Calculated properties

We ran hybrid DFT (HSE06) on a substitutional nickel impurity at the boron site in zinc-blende BP and found that its nearest-neighbour Ni–P distance, charge state +1 is 2.07 Å, its off-center displacement of Ni (charge state +1) is 0.26 Å, its nearest-neighbour Ni–P distance, charge state 0 is 2.09 Å, its off-center displacement of Ni (charge state 0) is 0.18 Å, its nearest-neighbour Ni–P distance, charge state -1 is 2.09 Å and its off-center displacement of Ni (charge state -1) is 0.16 Å.
We ran r2SCAN+rVV10 on a substitutional nickel impurity at the indium site in ZB InP and found that its nearest-neighbour Ni–P distance, charge state 0 is 2.27 Å, its off-center displacement of Ni (charge state 0) is 0.06 Å, its nearest-neighbour Ni–P distance, charge state -1 is 2.29 Å and its off-center displacement of Ni (charge state -1) is 0.09 Å.